Calculated properties

TlLaTe4 (P4/nbm, no. 125)
functional: r2SCAN+rVV10
remark: with spin-orbit coupling
energy above competing phases: 31 meV/atom

NaLuCu6O8 (Pm-3)
functional: r2SCAN+U
energy above competing phases: 22 meV/atom

NaSr2Au4 (R-3m, no. 166)
functional: DFT-r2SCAN
remark: with spin-orbit coupling
energy above competing phases: 42 meV/atom

NaTl (Cmcm, no. 63)
functional: r2SCAN+rVV10
remark: with spin-orbit coupling
energy above competing phases: 65 meV/atom

W2B (I4/m, no. 87)
functional: DFT-r2SCAN
energy above competing phases: -14 meV/atom
states at Fermi level: 0.52 per eV per atom

HfGeTe3 (Pnma, no. 62)
functional: r2SCAN+rVV10
remark: with spin-orbit coupling
energy above competing phases: 43 meV/atom

La3Y2Bi3 (P63/mcm)
functional: r2SCAN+rVV10
remark: with spin-orbit coupling
energy above competing phases: 54 meV/atom

NaTlS3 (Cm, no. 8)
functional: r2SCAN+rVV10
remark: with spin-orbit coupling
energy above competing phases: 62 meV/atom

NaSrCu (P-3m1, no. 164)
functional: DFT-r2SCAN
energy above competing phases: 21 meV/atom
states at Fermi level: 0.55 per eV per atom

Cu2ZnSnTe3Se (Cm, no. 8)
functional: DFT-r2SCAN
remark: with spin-orbit coupling
energy above competing phases: 41 meV/atom

Re2N (P63/mmc, no. 194)
functional: DFT-r2SCAN
remark: with spin-orbit coupling
energy above competing phases: 55 meV/atom

Ag2HgSiTeS3 (Cm, no. 8)
functional: r2SCAN+rVV10
remark: with spin-orbit coupling
energy above competing phases: 72 meV/atom

Sr2Bi2O2S3 (C2/m, no. 12)
functional: r2SCAN+rVV10
remark: with spin-orbit coupling
energy above competing phases: 47 meV/atom

TlHfSe2 (R-3m)
functional: r2SCAN+rVV10
remark: with spin-orbit coupling
energy above competing phases: 52 meV/atom

Hf3C2O (Immm, no. 71)
functional: DFT-r2SCAN
remark: with spin-orbit coupling
energy above competing phases: 51 meV/atom

perovskite CaMoO3
functional: r2SCAN+U+rVV10
energy above competing phases: -22 meV/atom

GdIr (Cmcm)
functional: DFT-r2SCAN
remark: with spin-orbit coupling
energy above competing phases: 57 meV/atom

CrAs (P63/mmc, no. 194)
functional: DFT-r2SCAN
energy above competing phases: -106 meV/atom

Ba2BiNbO6 (R-3, no. 148)
functional: r2SCANh
remark: with spin-orbit coupling
energy above competing phases: 42 meV/atom

Mg3Pd4Bi (Im-3m, no. 229)
functional: DFT-r2SCAN
remark: with spin-orbit coupling
energy above competing phases: 66 meV/atom

HgNb2Te4 (P3m1, no. 156)
functional: r2SCAN+rVV10
remark: with spin-orbit coupling
energy above competing phases: 51 meV/atom

Ta3Se2 (I4/mmm)
functional: optB86b-vdW
remark: with spin-orbit coupling
energy above competing phases: 31 meV/atom

TiTaN (P3m1, no. 156)
functional: DFT-r2SCAN
remark: with spin-orbit coupling
energy above competing phases: 41 meV/atom

BaSn3O4 (P-62c, no. 190)
functional: DFT-r2SCAN
remark: with spin-orbit coupling
energy above competing phases: 32 meV/atom